Calculated properties

At the HISS level, Al4Co5NiTi2 (space group I4/mmm) (remark: doubtful: the cells may differ in a second way, such as a distortion that only some of them made, so their differences needn't come from the stated change) shows a density of electronic states g(E) within roughly 0.4 eV on either side of the Fermi level of 0.413 states/eV per atom.